Computed values

r²SCAN run on Mg5Ga3 in I4/mcm finished: σ_abs/V for a small spherical nanoparticle in water at λ = 400–700 nm = 9.8 μm²/μm³, σ_abs/V for a small spherical nanoparticle in water at λ = 700–1350 nm = 2.1 μm²/μm³
r²SCAN run on Ge2 N1 Sr2 Tc2 in #12 finished: σ_abs/V for a small spherical nanoparticle in water at λ = 400–700 nm = 14 μm²/μm³, σ_abs/V for a small spherical nanoparticle in water at λ = 700–1350 nm = 6.9 μm²/μm³
r²SCAN run on NiRh2Zn in P4/mmm finished: σ_abs/V for a small spherical nanoparticle in water at λ = 400–700 nm = 14 μm²/μm³, σ_abs/V for a small spherical nanoparticle in water at λ = 700–1350 nm = 3.1 μm²/μm³
r2SCAN+rVV10 run on Ba2 Bi4 Pd1 Pt1 in #38 finished: σ_abs/V for a small spherical nanoparticle in water at λ = 400–700 nm = 20 μm²/μm³, σ_abs/V for a small spherical nanoparticle in water at λ = 700–1350 nm = 7.4 μm²/μm³
r2SCAN+rVV10 run on Bi4AuTe7 in P-3m1 finished: σ_abs/V for a small spherical nanoparticle in water at λ = 400–700 nm = 6.7 μm²/μm³, σ_abs/V for a small spherical nanoparticle in water at λ = 700–1350 nm = 1.8 μm²/μm³
r²SCAN run on SrNbO3 in Pnma finished: σ_abs/V for a small spherical nanoparticle in water at λ = 400–700 nm = 11 μm²/μm³, σ_abs/V for a small spherical nanoparticle in water at λ = 700–1350 nm = 52 μm²/μm³
r²SCAN run on Cu1 Mg1 Si1 in #129 finished: σ_abs/V for a small spherical nanoparticle in water at λ = 400–700 nm = 16 μm²/μm³, σ_abs/V for a small spherical nanoparticle in water at λ = 700–1350 nm = 6.5 μm²/μm³
r2SCAN+rVV10 run on La1 Se3 Sr2 in #164 finished: σ_abs/V for a small spherical nanoparticle in water at λ = 400–700 nm = 6.4 μm²/μm³, σ_abs/V for a small spherical nanoparticle in water at λ = 700–1350 nm = 19 μm²/μm³
r²SCAN run on SrCuGa in P-62m finished: σ_abs/V for a small spherical nanoparticle in water at λ = 400–700 nm = 23 μm²/μm³, σ_abs/V for a small spherical nanoparticle in water at λ = 700–1350 nm = 6.5 μm²/μm³
r²SCAN run on Au1 Ca1 Ni1 in #74 finished: σ_abs/V for a small spherical nanoparticle in water at λ = 400–700 nm = 22 μm²/μm³, σ_abs/V for a small spherical nanoparticle in water at λ = 700–1350 nm = 4.7 μm²/μm³
r²SCAN run on Ni2 Sr3 Zn9 in #71 finished: σ_abs/V for a small spherical nanoparticle in water at λ = 400–700 nm = 23 μm²/μm³, σ_abs/V for a small spherical nanoparticle in water at λ = 700–1350 nm = 5.1 μm²/μm³
r²SCAN run on In1 Pd7 S2 in #139 finished: σ_abs/V for a small spherical nanoparticle in water at λ = 400–700 nm = 20 μm²/μm³, σ_abs/V for a small spherical nanoparticle in water at λ = 700–1350 nm = 4.5 μm²/μm³
r²SCAN run on La2Pd12Si7 in P-3 finished: σ_abs/V for a small spherical nanoparticle in water at λ = 400–700 nm = 19 μm²/μm³, σ_abs/V for a small spherical nanoparticle in water at λ = 700–1350 nm = 5.4 μm²/μm³
r²SCAN run on Al4 La2 Pt1 Zn3 in #115 finished: σ_abs/V for a small spherical nanoparticle in water at λ = 400–700 nm = 16 μm²/μm³, σ_abs/V for a small spherical nanoparticle in water at λ = 700–1350 nm = 6.0 μm²/μm³
r²SCAN run on Y2Cu4GaAl3 in P-4m2 finished: σ_abs/V for a small spherical nanoparticle in water at λ = 400–700 nm = 25 μm²/μm³, σ_abs/V for a small spherical nanoparticle in water at λ = 700–1350 nm = 4.3 μm²/μm³
r2SCAN+rVV10 run on AgTe2S4 in C2/m finished: σ_abs/V for a small spherical nanoparticle in water at λ = 400–700 nm = 8.1 μm²/μm³, σ_abs/V for a small spherical nanoparticle in water at λ = 700–1350 nm = 1.9 μm²/μm³